Relaxed structures from a DFT study of interstitial H near the interface of HfSiO4 on Si(001)

They can include metastable forms and reference structures, such as a clean host or a free molecule. Learned potentials proposed many of the starting structures, and made any amorphous part.

A periodic cell (H9Hf38O176Si246, charge +1), relaxed in HSE06:
469
Lattice="10.8885 10.8885 0 -10.8885 10.8885 0 -1.2979 0.0441 32.6726" pbc="T T T"
O 1.218 3.995 0.084
O 3.728 6.815 0.149
O -1.582 12.301 0.053
O 1.248 14.859 0.084
O 3.613 17.74 0.114
O 9.216 12.318 0.196
Si -5.281 10.235 0.418
Si 0.249 5.266 0.493
Si 4.868 5.7 0.534
Si -2.74 13.36 0.547
Si 0.262 16.119 0.468
Si 4.833 16.691 0.475
Si -3.459 8.665 0.614
Si -0.478 11.213 0.605
Si 2.653 7.939 0.65
Si 5.902 10.469 0.664
Si 8.124 13.423 0.72
Si 2.545 18.83 0.736
Si 2.286 2.933 0.763
Si 7.487 8.681 0.752
Si 10.341 11.265 0.769
Si 2.309 13.795 0.764
Si 3.915 9.613 1.739
Si -4.379 12.129 1.709
Si -1.548 15.049 1.697
Si -1.534 4.223 1.771
Si -4.424 6.9 1.81
Si 6.5 6.856 1.823
Si -1.678 9.594 1.839
Si -7.043 9.541 1.859
Si 3.866 15.057 1.93
Si 3.841 4.147 1.983
Si 1.164 6.794 2.025
Si 9.236 9.603 1.998
Si 6.616 12.234 2.044
Si 1.055 12.301 2.01
Si 1.061 1.454 2.065
Si 1.115 17.621 2.072
Si -2.988 5.524 3.116
Si -2.949 16.368 3.101
Si -0.303 8.209 3.194
Si 5.16 8.211 3.234
Si -8.4 10.909 3.24
Si -3.013 10.929 3.245
Si 2.512 10.904 3.185
Si -5.655 13.561 3.153
Si -0.285 2.879 3.324
Si -5.756 8.172 3.29
Si 5.197 13.647 3.26
Si -0.295 13.729 3.265
Si -0.282 19.068 3.277
Si 2.515 5.481 3.402
Si 7.964 10.942 3.447
Si 2.522 16.332 3.401
Si 1.115 9.553 4.539
Si -4.298 14.98 4.493
Si -4.295 4.141 4.557
Si -1.662 6.853 4.559
Si -4.365 9.555 4.606
Si -7.048 12.283 4.583
Si -1.654 12.325 4.583
Si 3.809 12.28 4.595
Si -1.666 17.704 4.585
Si 1.122 20.436 4.599
Si -1.578 1.472 4.705
Si 1.102 4.147 4.702
Si 3.855 6.888 4.676
Si 6.521 9.542 4.651
Si 1.089 14.99 4.674
Si 3.84 17.733 4.71
Si -0.252 10.937 5.896
Si -5.647 16.347 5.918
Si -0.212 0.046 5.974
Si 2.476 2.735 5.977
Si -2.986 2.804 5.999
Si -5.655 5.465 5.977
Si -0.301 5.519 5.973
Si -8.436 8.213 6.008
Si -3.001 8.193 5.957
Si 2.44 8.229 5.977
Si 7.885 8.165 5.979
Si -5.718 10.921 5.964
Si 5.158 10.927 5.976
Si 2.447 13.608 5.989
Si -2.991 13.665 5.953
Si -0.288 16.376 5.971
Si 1.074 6.863 7.316
Si -1.613 9.572 7.267
Si 3.797 9.577 7.348
Si -4.352 12.294 7.299
Si 1.08 12.254 7.335
Si 6.532 12.297 7.311
Si -7.04 15.012 7.284
Si -1.634 15.008 7.335
Si 3.834 14.993 7.301
Si -4.341 17.692 7.349
Si 1.073 17.733 7.323
Si -1.616 20.449 7.287
Si -1.627 4.15 7.359
Si -4.332 6.833 7.356
Si -7.07 9.575 7.354
Si -9.761 12.272 7.361
Si 2.459 5.483 8.63
Si -2.987 10.915 8.634
Si 7.898 10.913 8.64
Si 2.457 16.363 8.643
Si -0.262 2.757 8.69
Si -2.984 5.483 8.734
Si -5.713 8.195 8.702
Si -0.279 8.222 8.664
Si 5.163 8.185 8.684
Si -8.421 10.92 8.733
Si 2.437 10.918 8.719
Si -0.277 13.633 8.687
Si 5.181 13.649 8.673
Si -5.7 13.655 8.659
Si -2.984 16.349 8.721
Si -0.277 19.097 8.671
Si -1.657 1.382 10.017
Si 1.125 4.129 10.015
Si -7.101 6.825 10.037
Si 3.782 6.826 10.034
Si -1.619 6.872 10.047
Si -4.326 9.564 10.032
Si 6.552 9.555 10.021
Si -7.038 12.307 10.034
Si -1.664 12.266 10.024
Si 3.831 12.298 10.028
Si 1.115 15.007 10.013
Si -1.624 17.745 10.04
Si -4.369 4.106 10.063
Si -9.808 9.537 10.052
Si 1.072 9.538 10.057
Si -4.366 14.987 10.063
Si -3.029 2.708 11.409
Si -5.74 5.478 11.405
Si -0.241 5.498 11.361
Si -8.455 8.173 11.424
Si -2.992 8.201 11.423
Si 2.428 8.171 11.422
Si -11.197 10.9 11.367
Si -5.686 10.936 11.381
Si -0.314 10.899 11.375
Si 5.19 10.928 11.37
Si -3.033 13.591 11.415
Si -8.384 13.678 11.379
Si 2.499 13.675 11.379
Si -5.742 16.364 11.398
Si -0.245 16.379 11.359
Si -2.996 19.082 11.41
Si -1.634 4.125 12.645
Si -9.778 12.273 12.616
Si 1.108 12.272 12.618
Si -1.635 15.009 12.646
Si -7.047 9.566 12.705
Si 3.838 9.561 12.701
Si -4.39 17.725 12.748
Si -4.388 6.839 12.756
Si 1.076 6.81 12.814
Si -1.653 9.565 12.8
Si -4.392 12.248 12.845
Si 6.492 12.247 12.826
Si -7.052 15.014 12.818
Si 3.834 15.013 12.817
Si 1.078 17.695 12.806
Si -1.653 20.45 12.784
Si -0.23 2.758 13.908
Si -0.23 13.646 13.91
Si -3.029 5.405 14.028
Si -8.441 10.935 13.991
Si 2.447 10.931 13.986
Si -3.033 16.293 14.02
Si 5.168 8.245 14.123
Si -5.718 8.251 14.131
Si -0.317 19.062 14.142
Si 2.47 5.474 14.192
Si -0.318 8.175 14.155
Si -3.039 10.864 14.21
Si 7.844 10.861 14.191
Si -5.737 13.635 14.232
Si 5.154 13.631 14.225
Si 2.47 16.365 14.19
Si -1.578 1.445 15.262
Si -1.572 12.34 15.275
Si 1.053 4.036 15.398
Si -1.8 6.825 15.42
Si -9.736 9.561 15.373
Si 1.155 9.566 15.377
Si 1.055 14.925 15.394
Si -1.798 17.713 15.405
Si -4.28 4.07 15.549
Si -7.032 6.874 15.529
Si 3.857 6.872 15.526
Si -7.224 12.275 15.498
Si 3.668 12.269 15.487
Si -4.281 14.965 15.547
Si -4.371 9.493 15.68
Si 6.517 9.49 15.665
Si -0.508 5.29 16.564
Si -11.026 11.077 16.566
Si -0.126 11.085 16.576
Si -0.505 16.184 16.555
Si -5.265 5.87 16.684
Si -5.263 16.762 16.684
Si -2.535 2.954 16.773
Si -8.159 8.524 16.808
Si 2.729 8.519 16.803
Si -6.007 10.786 16.822
Si 4.883 10.779 16.811
Si -2.535 13.856 16.773
Si -3.57 7.54 16.871
Si -8.895 13.326 16.873
Si 2.008 13.33 16.861
Si -3.566 18.43 16.854
O -1.53 4.184 17.221
O -1.528 15.084 17.221
O -10.001 12.148 17.335
O 0.901 12.157 17.349
O -7.059 9.639 17.518
O 3.832 9.633 17.51
H -0.901 10.33 17.588
H -0.911 21.218 17.586
O 0.301 6.156 17.669
O 0.306 17.063 17.65
O -2.697 2.034 18.08
H -5.646 5.507 18.072
O -5.57 11.697 18.119
O 5.335 11.691 18.102
O -2.714 12.94 18.079
H -5.64 16.403 18.074
O -8.824 8.202 18.271
O 2.061 8.187 18.26
O 2.362 13.864 18.344
O -8.562 13.853 18.366
O -3.281 7.531 18.487
O -3.266 18.42 18.468
Hf 0.561 7.156 19.292
Hf 0.563 18.042 19.285
O -7.781 11.521 19.625
O 3.124 11.519 19.604
Si -6.149 11.876 19.61
Si 4.753 11.873 19.593
O -1.007 8.536 19.767
O -11.248 11.321 19.832
O -0.382 11.318 19.808
O -0.997 19.431 19.756
Hf -2.098 1.709 19.939
Hf -7.727 9.405 19.876
Hf 3.17 9.398 19.868
Hf -2.104 12.597 19.934
Hf 1.49 12.975 19.941
O -1.12 5.866 19.994
Hf -9.415 12.971 19.971
O -1.1 16.757 19.984
O -0.18 3.226 20.134
O -6.773 7.727 20.108
O 4.119 7.714 20.069
O -0.156 14.122 20.116
O -5.854 13.32 20.242
O 5.052 13.322 20.218
O 4.303 15.931 20.248
O 1.909 6.256 20.33
Hf -2.68 7.279 20.35
O -9.651 9.208 20.325
O 1.235 9.218 20.296
O -3.442 11.269 20.291
O 7.467 11.263 20.301
O -6.605 15.921 20.265
O 1.915 17.131 20.309
Hf -2.667 18.162 20.328
O -2.622 3.617 20.424
O -2.596 14.518 20.43
Si -0.267 9.83 20.483
O -5.741 10.52 20.473
O 5.166 10.517 20.454
Si -0.263 20.714 20.494
Si -1.233 4.367 20.69
Si 3.479 6.368 20.739
Si -1.201 15.258 20.689
Si 3.476 17.247 20.734
Si -6.706 14.493 21.013
Si 4.201 14.496 20.987
O -8.242 14.039 21.092
O 2.662 14.052 21.059
O 7.576 8.965 21.246
O -3.334 8.971 21.265
Si -4.312 10.342 21.425
Si 6.584 10.33 21.419
O -3.866 17.103 21.638
O -3.88 6.209 21.662
O 1.338 11.822 21.839
O -9.571 11.82 21.9
O 3.137 9.743 22.032
O -0.656 9.889 22.044
O -1.626 1.639 22.128
O -7.774 9.753 22.07
O -1.615 12.526 22.089
O -0.667 20.77 22.054
O -1.017 4.691 22.267
O -7.323 6.561 22.316
O 3.595 6.589 22.313
O -1.649 7.339 22.343
O -0.948 15.594 22.263
O -1.625 18.219 22.328
O -6.048 14.744 22.508
O 4.853 14.755 22.485
O -5.193 9.215 22.598
O 5.722 9.206 22.572
O -4.02 11.42 22.648
O 6.852 11.416 22.649
Si -8.3 11.164 22.731
Si 2.608 11.164 22.67
O 3.759 12.237 22.889
O -7.149 12.229 22.971
Si -2.924 12.53 23.105
Si 7.94 12.523 23.123
Si -1.279 5.998 23.189
Hf -3.581 7.993 23.194
Si -1.261 16.888 23.191
Hf -3.57 18.848 23.158
Hf -4.388 5.035 23.307
Hf -6.807 8.183 23.313
Hf 4.123 8.199 23.343
Hf -11.15 11.259 23.305
Hf -0.24 11.283 23.28
O -3.62 13.962 23.337
Hf -4.371 15.903 23.285
O -3.664 3.05 23.403
O -5.189 6.94 23.888
O 5.719 6.926 23.877
O -2.675 5.858 24.046
O -8.857 7.969 24.048
O 1.781 10.872 24.043
O -2.67 16.741 24.019
O 0.048 6.115 24.073
O 2.096 7.966 24.066
O -9.132 10.873 24.11
Hf -6.343 13.544 24.209
Hf 4.509 13.539 24.167
O 0.002 17.036 24.161
O -2.039 11.881 24.341
O 8.808 11.832 24.362
O 7.808 9.037 24.689
O -3.09 9.112 24.684
Si 1.261 6.803 24.863
O -0.318 10.045 24.923
Si 1.278 17.678 24.884
O -5.26 12.138 25.02
O 5.477 12.082 25.046
O -0.327 20.894 24.969
O -6.979 9.213 25.147
O 4.088 9.28 25.132
O -5.253 15.21 25.152
O 5.551 15.239 25.17
O 2.372 16.533 25.24
O 2.364 5.684 25.27
O 2.96 13.994 25.305
O -7.838 14.049 25.41
Hf -9.227 9.402 25.722
Hf 1.643 9.406 25.656
Hf -2.079 10.323 25.793
Hf 8.763 10.276 25.782
O 0.712 7.688 26.086
Si 2.453 15.24 26.205
O 0.868 18.541 26.189
Si 2.567 4.444 26.27
Si -5.004 11.921 26.573
Si 5.751 11.926 26.59
Si -6.433 9.234 26.669
Si 4.347 9.22 26.733
O -3.448 11.617 26.914
O 7.313 11.554 26.913
O 1.005 15.105 26.936
O -1.16 1.151 26.966
O -5.387 8.059 27.038
O -1.05 12.101 26.988
O 1.149 4.25 27.056
O -5.783 10.634 27.098
O 1.253 10.764 27.065
Hf -5.299 4.387 27.184
Hf -5.194 15.187 27.174
O 5.437 8.131 27.253
O 2.889 8.888 27.268
O -9.871 10.499 27.276
O 4.927 10.695 27.269
O -5.382 13.302 27.294
O 5.533 13.335 27.321
O -7.818 9.136 27.484
O -1.994 9.241 27.457
O 3.503 15.457 27.458
O -7.208 15.652 27.451
O -2.123 20.194 27.541
O -3.374 4.637 27.739
O -3.313 15.618 27.745
Si 0.256 11.69 27.801
Si -10.807 11.584 27.853
O -9.879 12.818 28.406
O 1.198 12.886 28.463
O -5.746 6.071 28.645
Si -5.204 7.603 28.602
Hf 8.342 12.045 28.598
H 1.837 8.6 28.736
Hf -2.45 11.989 28.668
Hf 0.536 4.009 28.833
Hf 0.583 14.978 28.798
O -1.507 3.062 28.875
Si 5.563 7.876 28.868
Si -2.525 8.935 28.949
O -1.318 14.125 28.892
Si -2.368 4.489 28.974
O -3.638 7.738 28.985
O -7.454 11.658 29.029
Si -2.26 15.505 28.969
O -0.96 16.534 29.027
Si -2.625 19.838 29.019
O -1.044 5.463 29.066
O -0.526 11.147 29.157
O -11.671 11.175 29.215
O -3.713 18.646 29.154
O 4.731 6.58 29.272
O 3.794 12.104 29.319
O 1.276 8.536 29.538
O -3.105 10.334 29.506
O 7.512 10.356 29.524
O -5.6 14.869 29.467
O -6.158 8.46 29.562
O 4.975 9.156 29.645
Si -8.665 12.515 29.559
O -3.735 13.061 29.632
O 5.128 14.663 29.619
O 1.561 16.642 29.643
O 1.484 5.603 29.71
Hf -7.664 9.723 29.668
Si 2.344 12.621 29.693
Hf 3.596 5.072 29.827
O 6.808 12.738 29.825
Hf 3.603 15.958 29.756
O -1.277 8.47 29.903
O -9.435 8.751 29.873
Hf 5.328 11.03 29.949
O -8.555 14.116 29.856
O -1.293 19.462 29.924
O 2.308 14.255 29.991
O -3.248 4.344 30.332
Hf -0.006 6.961 30.329
O -3.146 15.481 30.331
Si -4.337 14.349 30.363
Hf 0.079 17.92 30.358
Si 6.391 14.201 30.488
O -9.408 11.502 30.591
Hf 0.316 10.068 30.671
O 1.664 11.531 30.66
Hf -10.809 10.079 30.788
O -7.114 10.214 31.55
O 3.962 16.299 31.623
O -6.973 16.035 31.731
O -0.952 16.989 31.73
O -1.079 6.118 31.754
O 4.765 11.041 31.776
H -4.347 8.279 31.922
O 0.597 8.352 31.898
O -4.75 14.038 31.882
H 6.61 8.448 32.02
O -0.94 10.72 32.003
O 6.049 14.006 32.039
O -12.004 10.794 32.1
O 0.389 19.321 32.066
H 1.726 13.147 32.347
H -9.207 13.17 32.331

A periodic cell (H9Hf38O176Si246, charge -1), relaxed in HSE06:
469
Lattice="10.8885 10.8885 0 -10.8885 10.8885 0 -1.2979 0.0441 32.6726" pbc="T T T"
O 1.198 3.933 0.104
O 1.197 14.823 0.112
O 3.601 17.708 0.115
O 3.634 6.827 0.161
O -1.587 12.271 0.159
O 9.248 12.309 0.172
Si 4.822 16.653 0.447
Si 0.245 5.229 0.45
Si 4.839 5.761 0.475
Si -5.262 10.245 0.461
Si 5.631 10.245 0.499
Si 0.244 16.11 0.477
Si -2.731 13.357 0.619
Si 8.11 13.388 0.643
Si 2.537 7.916 0.729
Si -3.458 8.664 0.66
Si 7.427 8.654 0.673
Si 10.352 11.23 0.715
Si 2.542 18.815 0.721
Si 2.277 2.886 0.772
Si -0.516 11.211 0.822
Si 2.259 13.764 0.794
Si -1.559 4.184 1.736
Si -1.555 15.055 1.749
Si -4.44 6.871 1.802
Si 6.457 6.866 1.826
Si -4.382 12.127 1.762
Si 6.493 12.131 1.79
Si 3.844 4.145 1.928
Si -7.049 9.525 1.859
Si 3.823 9.527 1.867
Si 9.188 9.576 1.914
Si 3.842 15.035 1.918
Si -1.733 9.575 1.964
Si 1.04 1.414 2.065
Si 1.095 6.721 2.069
Si 1.032 12.333 2.139
Si 1.103 17.619 2.067
Si -3 5.488 3.099
Si -2.993 16.368 3.107
Si -0.334 8.165 3.248
Si -8.418 10.882 3.241
Si -5.683 13.566 3.155
Si 5.193 13.573 3.17
Si -0.328 19.063 3.239
Si -0.316 2.85 3.301
Si -5.768 8.149 3.288
Si 5.113 8.151 3.292
Si -3.061 10.925 3.326
Si 2.471 10.886 3.263
Si 7.856 10.92 3.306
Si -0.32 13.765 3.349
Si 2.497 5.427 3.398
Si 2.505 16.32 3.394
Si -4.324 14.969 4.507
Si 6.565 14.976 4.505
Si -1.699 6.811 4.581
Si -4.408 9.531 4.643
Si 1.078 9.522 4.586
Si 6.494 9.531 4.628
Si -7.074 12.27 4.579
Si -1.676 12.322 4.63
Si 3.813 12.274 4.596
Si 9.225 12.319 4.618
Si -1.693 17.704 4.577
Si 1.084 20.414 4.579
Si 1.078 4.1 4.695
Si 3.815 6.825 4.708
Si 1.084 15.013 4.717
Si 3.821 17.717 4.705
Si -0.278 10.92 5.928
Si 10.616 10.921 5.925
Si -5.673 16.313 5.945
Si 5.219 16.317 5.948
Si 2.448 2.706 5.983
Si -0.315 5.485 5.973
Si -3.028 8.167 5.973
Si 2.42 8.197 5.999
Si 7.863 8.167 5.969
Si -5.754 10.912 5.979
Si 5.149 10.913 5.975
Si 2.447 13.602 5.994
Si -3.02 13.663 5.978
Si 7.876 13.662 5.967
Si -0.312 16.393 5.986
Si 2.423 19.088 5.996
Si -1.65 4.115 7.342
Si -4.359 6.799 7.35
Si 1.05 6.835 7.327
Si -1.641 9.551 7.284
Si 3.787 9.561 7.347
Si 9.252 9.552 7.28
Si -9.809 12.243 7.337
Si 1.074 12.245 7.338
Si -4.378 12.28 7.311
Si 6.519 12.283 7.308
Si -7.066 14.979 7.299
Si -1.65 15.009 7.343
Si 3.826 14.985 7.305
Si -4.359 17.685 7.344
Si 1.055 17.737 7.335
Si -7.107 9.561 7.354
Si 2.442 5.463 8.638
Si -3.008 10.903 8.642
Si 7.887 10.904 8.64
Si 2.445 16.358 8.642
Si -0.283 2.737 8.683
Si -2.998 5.459 8.724
Si -5.737 8.178 8.691
Si -0.296 8.203 8.671
Si 5.153 8.176 8.686
Si -8.461 10.906 8.725
Si 2.43 10.907 8.718
Si -5.722 13.636 8.675
Si -0.286 13.629 8.685
Si 5.173 13.638 8.673
Si -2.999 16.349 8.724
Si -0.293 19.1 8.676
Si -1.669 1.37 10.021
Si 1.106 4.109 10.014
Si -7.116 6.818 10.039
Si 3.772 6.814 10.033
Si -1.637 6.851 10.045
Si -4.349 9.547 10.028
Si 6.543 9.546 10.021
Si -7.068 12.287 10.034
Si -1.674 12.259 10.019
Si 3.822 12.289 10.028
Si 1.106 15.001 10.012
Si -1.635 17.741 10.042
Si -4.377 4.093 10.065
Si -9.827 9.531 10.063
Si 1.062 9.527 10.054
Si -4.38 14.98 10.062
Si -3.035 2.7 11.411
Si -5.747 5.474 11.401
Si -0.253 5.484 11.36
Si -8.465 8.169 11.427
Si -3.005 8.19 11.418
Si 2.422 8.164 11.419
Si -11.206 10.898 11.377
Si -5.704 10.922 11.379
Si -0.32 10.896 11.369
Si 5.186 10.923 11.368
Si -3.04 13.587 11.412
Si -8.398 13.668 11.382
Si 2.492 13.672 11.377
Si -5.748 16.359 11.399
Si -0.252 16.375 11.358
Si -3.001 19.08 11.413
Si -1.64 4.116 12.65
Si -9.786 12.269 12.627
Si 1.1 12.271 12.615
Si -1.642 15.005 12.645
Si -7.056 9.557 12.711
Si 3.835 9.554 12.696
Si -4.391 17.718 12.746
Si -4.396 6.832 12.756
Si 1.07 6.801 12.806
Si -1.66 9.56 12.789
Si -4.4 12.241 12.835
Si 6.488 12.241 12.826
Si -7.057 15.008 12.814
Si 3.831 15.012 12.814
Si 1.071 17.69 12.807
Si -1.658 20.446 12.789
Si -0.235 2.758 13.919
Si -0.236 13.647 13.912
Si -3.033 5.403 14.028
Si -8.442 10.934 13.995
Si 2.448 10.932 13.974
Si -3.031 16.293 14.025
Si -5.719 8.246 14.133
Si -0.321 8.173 14.141
Si 5.174 8.243 14.117
Si -0.319 19.059 14.144
Si 2.47 5.473 14.186
Si -3.042 10.861 14.203
Si 7.843 10.86 14.194
Si -5.733 13.635 14.228
Si 5.158 13.636 14.219
Si 2.472 16.367 14.189
Si -1.587 1.446 15.272
Si -1.578 12.339 15.277
Si 1.058 4.04 15.399
Si -1.8 6.828 15.413
Si -9.737 9.557 15.372
Si 1.155 9.564 15.357
Si 1.055 14.93 15.389
Si -1.797 17.713 15.413
Si -7.033 6.876 15.534
Si 3.866 6.87 15.515
Si -7.215 12.277 15.494
Si 3.675 12.271 15.47
Si -4.28 4.073 15.553
Si -4.276 14.963 15.551
Si -4.365 9.489 15.676
Si 6.524 9.483 15.663
Si -0.499 5.304 16.56
Si -11.025 11.075 16.561
Si -0.12 11.083 16.562
Si -0.494 16.194 16.566
Si -5.262 5.874 16.687
Si -5.259 16.764 16.684
Si -2.529 2.966 16.784
Si -8.153 8.536 16.812
Si 2.739 8.525 16.777
Si -5.993 10.791 16.816
Si 4.898 10.79 16.792
Si 2.018 13.331 16.841
Si -2.528 13.858 16.787
Si -3.561 7.54 16.879
Si -8.886 13.327 16.866
Si -3.557 18.429 16.875
O -1.524 4.2 17.21
O -1.518 15.089 17.218
O -9.991 12.149 17.3
O 0.915 12.156 17.314
O -7.047 9.649 17.5
O 3.838 9.647 17.481
H -0.886 10.325 17.578
H -0.901 21.223 17.593
O 0.305 6.178 17.658
O 0.313 17.073 17.66
O -2.678 2.067 18.103
H -5.644 5.506 18.072
O -5.535 11.693 18.11
O 5.367 11.698 18.077
O -2.699 12.959 18.1
H -5.648 16.396 18.066
O 2.075 8.191 18.227
O -8.82 8.22 18.267
O 2.38 13.875 18.314
O -8.547 13.852 18.355
O -3.257 7.529 18.487
O -3.247 18.423 18.483
Hf 0.585 7.175 19.286
Hf 0.588 18.062 19.297
O -7.734 11.544 19.62
O 3.172 11.542 19.581
Si -6.1 11.892 19.608
Si 4.799 11.897 19.575
O -0.981 8.558 19.741
Hf 3.202 9.417 19.824
O -11.196 11.348 19.826
O -0.37 11.344 19.778
O -0.97 19.459 19.762
Hf -7.691 9.432 19.911
Hf 1.529 13.018 19.947
Hf -2.037 1.74 19.959
O -1.066 5.895 20.013
O 4.168 7.733 19.989
Hf -2.075 12.622 19.963
Hf -9.359 13.004 20.004
O -1.067 16.786 20.007
O -6.735 7.747 20.059
O -0.105 14.168 20.144
O -0.105 3.272 20.166
O 1.262 9.245 20.246
O -5.8 13.346 20.215
O 5.101 13.352 20.183
O -6.54 15.944 20.235
O 4.356 15.96 20.243
O 1.965 6.278 20.292
O -9.619 9.221 20.331
O -3.417 11.303 20.31
O 7.535 11.287 20.304
O 1.96 17.151 20.298
Hf -2.65 7.296 20.364
O 5.228 10.558 20.443
Hf -2.645 18.183 20.36
O -2.545 3.653 20.459
Si -0.241 9.856 20.451
O -5.7 10.547 20.486
O -2.551 14.549 20.452
Si -0.228 20.74 20.498
Si -1.16 4.406 20.737
Si 3.539 6.397 20.685
Si -1.161 15.291 20.724
Si 3.525 17.279 20.718
O 2.723 14.084 21.044
Si -6.63 14.524 21.002
Si 4.265 14.522 20.977
O -8.171 14.083 21.091
O -3.305 8.996 21.262
O 7.593 8.993 21.259
Si 6.631 10.378 21.43
Si -4.273 10.373 21.458
O -3.836 6.229 21.654
O -3.83 17.125 21.659
O 1.389 11.845 21.761
O 3.194 9.75 21.944
O -9.502 11.847 21.89
O -0.622 9.906 22.009
O -1.548 1.666 22.106
O -7.728 9.771 22.061
O -1.561 12.545 22.095
O -0.619 20.804 22.056
O -0.909 4.757 22.307
O -7.269 6.613 22.294
O 3.659 6.636 22.255
O -1.601 7.372 22.338
O -0.909 15.643 22.295
O -1.594 18.261 22.336
O -5.972 14.774 22.493
O 4.917 14.759 22.474
O -5.158 9.253 22.608
O 5.744 9.267 22.601
Si 2.662 11.175 22.572
O 6.919 11.474 22.643
Si -8.227 11.194 22.721
O -3.954 11.454 22.675
O 3.809 12.233 22.869
O -7.072 12.259 22.923
Si -2.847 12.554 23.146
Si 8.028 12.565 23.119
Si -1.224 6.061 23.227
Hf -3.542 8.01 23.195
Si -1.224 16.944 23.218
Hf -3.541 18.9 23.186
Hf -4.331 5.035 23.332
Hf 4.147 8.213 23.327
Hf -11.075 11.283 23.319
Hf -0.19 11.261 23.285
Hf -4.321 15.919 23.337
O -3.531 3.118 23.367
Hf -6.748 8.202 23.35
O -3.514 14.008 23.374
O -5.154 6.966 23.895
O 5.738 6.98 23.889
O 1.812 10.813 23.895
O -2.639 5.914 24.048
O 2.111 7.998 24.007
O -2.634 16.804 24.048
O -8.784 7.989 24.067
O -9.046 10.909 24.103
O 0.038 6.24 24.192
Hf -6.362 13.6 24.211
Hf 4.533 13.559 24.168
O 0.035 17.112 24.188
O 8.907 11.885 24.345
O -1.938 11.888 24.359
O -3.051 9.154 24.634
O 7.862 9.138 24.651
Si 1.33 6.878 24.909
O -0.246 10.005 24.915
Si 1.328 17.724 24.918
O -5.252 12.24 25.016
O 5.621 12.197 25.022
O -0.239 20.927 24.958
O -5.286 4.371 25.145
O -5.292 15.284 25.15
O -6.907 9.245 25.18
O 3.955 9.267 25.172
O 2.399 5.703 25.262
O -7.929 14.041 25.325
O 2.985 14.026 25.274
O 2.385 16.55 25.276
Hf 1.767 9.533 25.609
Hf -9.136 9.455 25.744
Hf -2.016 10.272 25.844
Hf 8.854 10.325 25.804
Si 2.482 4.41 26.229
O 0.963 7.787 26.184
Si 2.488 15.24 26.218
O 0.946 18.601 26.22
O 1.565 11.356 26.433
Si -4.906 12.01 26.558
Si 5.888 11.993 26.579
Si -6.343 9.316 26.704
Si 4.428 9.332 26.731
O -3.364 11.615 26.822
O 7.431 11.583 26.897
O -1.079 1.18 26.96
O 1.033 4.278 26.956
O 1.045 15.067 26.952
O -5.278 8.161 27.086
O 5.488 8.163 27.093
O 5.066 10.744 27.123
O -5.753 10.754 27.081
Hf -5.212 4.424 27.2
O -9.723 10.638 27.224
O -0.963 11.697 27.181
Hf -5.219 15.327 27.213
O -1.94 8.949 27.318
O -5.204 13.406 27.293
O 5.625 13.39 27.305
O -1.957 20.066 27.415
O -7.725 9.183 27.522
O 3.018 9.265 27.511
O 3.552 15.44 27.453
O -7.333 15.491 27.458
Si 0.557 11.525 27.633
O -3.301 4.708 27.732
O -3.323 15.736 27.693
Si -10.709 11.671 27.836
O -9.79 12.906 28.415
H 0.731 10.305 28.455
O 1.044 12.821 28.542
O -5.774 6.12 28.626
Si -5.142 7.622 28.634
Si 5.697 7.667 28.644
Hf 8.376 12.004 28.673
O -1.402 14.154 28.726
O -5.766 17.035 28.682
Hf 0.557 4.104 28.802
Si -2.473 8.816 28.826
Hf -2.434 11.981 28.76
Hf 0.534 14.921 28.787
O -1.364 3.202 28.89
Si -2.296 15.536 28.919
Si -2.474 19.794 28.912
Si -2.28 4.599 28.981
O -0.961 5.598 29.046
O -3.561 7.602 29.009
O -3.602 18.62 28.997
O -7.383 11.731 29.077
O 3.479 11.735 29.103
O -0.957 16.514 29.056
O -3.166 10.193 29.248
O -11.513 11.196 29.194
O 7.815 10.291 29.474
O -6.044 8.525 29.602
O 4.785 8.565 29.6
Si -8.611 12.578 29.591
O -5.667 14.699 29.569
O 5.214 14.685 29.573
O 1.565 16.569 29.637
Hf 3.644 5.033 29.738
O 1.583 5.709 29.66
Hf -7.566 9.779 29.688
Si 2.257 12.554 29.68
Hf 3.628 15.894 29.711
O -1.152 8.531 29.806
Hf 3.251 9.802 29.762
O -3.76 12.948 29.799
O 7.145 12.962 29.794
O -1.145 19.387 29.828
O -9.31 8.78 29.911
O -0.93 11.531 29.863
O -8.516 14.185 29.916
O 2.347 14.175 29.95
O 1.554 8.745 29.975
O -3.202 4.551 30.323
O -3.191 15.443 30.275
Si -4.366 3.396 30.438
Hf 0.147 7.062 30.393
Si -4.349 14.28 30.422
Hf 0.127 17.878 30.379
O -9.34 11.538 30.612
Hf -10.732 10.083 30.736
O 1.632 11.473 30.719
Hf 0.072 10.162 30.771
O 3.955 5.364 31.628
O -7.049 10.26 31.587
O 3.883 10.256 31.622
O 3.94 16.261 31.599
O -0.973 6.069 31.712
O -0.959 16.968 31.739
H -4.303 8.318 31.972
H 6.549 8.308 31.973
O -4.721 14.086 31.979
O 6.116 14.073 31.981
O 0.402 19.292 32.049
O 0.391 8.329 32.058
O -11.929 10.767 32.086
O -0.869 10.571 32.412
H -9.214 13.11 32.351
H 1.64 13.074 32.382
